NaDyO2 in I41/amd by r2SCAN+rVV10 → ρ_calc 6.78 g/cm^3, formation energy with respect to competing phases -127 meV atom⁻¹
Mg11CdP4N4 in Cm by r2SCAN meta-GGA → enthalpy of formation -0.80 eV atom⁻¹
BiLiNaSbSe₄ in P2/m by r2SCAN+rVV10 → G 26 GPa, elastic modulus 64 GPa
ordered MgSe₁.₅S₀.₅ in R3̄, H in an interstitial position (Hᵢ) by r2SCAN, against HSE06's band edges → donor ionization energy ΔED from the conduction band edge 1.61 eV, energy of the defect's acceptor level (E_VBM = 0) 1.15 eV, min(ET − EV, EC − ET) for the deepest defect level 1.15 eV, defect formation energy of the +1 hydrogen interstitial at the valence band edge with respect to gaseous H₂ 0.30 eV
Ta41Si23 in P422 by r2SCAN meta-GGA → mean atomic volume 15.9 Å^3/atom
Ta₂LiN₃ in Pnma by r2SCAN meta-GGA → G 172 GPa, elastic modulus 415 GPa
Cs3PS4 in Pnma, (011) surface by r2SCAN meta-GGA → surface energy σ 0.21 J/m²
In₂SiO₅ in C2/c by r2SCAN meta-GGA → bulk modulus K 151 GPa